compound; space group; functional; states at the Fermi level [per eV per atom]
La2RhAg; R-3m; DFT (r2SCAN); 0.38
TiPt5As; P4/mmm; DFT (r2SCAN); 0.67
ScNiAs2; P4/nmm; DFT (r2SCAN); 0.80
La4CuAu2Sb8; I-42m; r2SCAN+rVV10; 0.39
Ag3Bi4O12; Im-3; DFT (r2SCAN); 0.24
WMo5; Cmmm; DFT (r2SCAN); 0.50
LaMgNiCd; Cmc21; DFT (r2SCAN); 0.53
Sc6IrCu2; Immm; DFT (r2SCAN); 0.78
V2W; P-3m1; DFT (r2SCAN); 1.12
Ag6AuSb; P-1; DFT (r2SCAN); 0.22
Sr2NiCu3Sn4; P-4m2; DFT (r2SCAN); 0.45
YCu2Si2; I4/mmm; DFT (r2SCAN); 0.23
BiRhGeO6; P-31c; DFT (r2SCAN); 0.16
Y2Fe3Si5; P4/mnc; DFT (r2SCAN); 0.26
BaScSn; P4/nmm; DFT (r2SCAN); 0.21
ScFeGa2; Pnma; DFT (r2SCAN); 0.42
MgHfAu6; C2/m; DFT (r2SCAN); 0.32
HfTi3Al3; P63/m; DFT (r2SCAN); 0.48
Sr2PdSb2; C2/m; r2SCAN+rVV10; 0.32
Y2FeRh2Ir2B4; Fmmm; DFT (r2SCAN); 0.17
La2RhGa3; Cm; DFT (r2SCAN); 0.63
Ca2Cu3Si5; Ibam; DFT (r2SCAN); 0.22
Ba2CuAl; Amm2; DFT (r2SCAN); 0.69
CaSc5In6; Immm; DFT (r2SCAN); 0.53